Calculated properties

| Compound | Space group | Case | Theory | Remark | Lattice thermal conductivity along b at 300 K by the Boltzmann equation in r2SCAN+U, with one element's mass changed [W/(m K)] | Lattice thermal conductivity along c at 300 K by the Boltzmann equation in r2SCAN+U, with one element's mass changed [W/(m K)] | Mean lattice thermal conductivity in grains of 20 nm at 300 K by the Boltzmann equation in r2SCAN+U, with one element's mass changed [W/(m K)] |
|---|---|---|---|---|---|---|---|
| tetragonal MgNiO2 | P4/mmm | temperature: 300, grain: 20, mass of: Mg, mass: 58.7 | Boltzmann equation in r2SCAN+U, with Mg's mass set to 58.7 | without scattering by spins | 39.65 | 35.47 | 8.76 |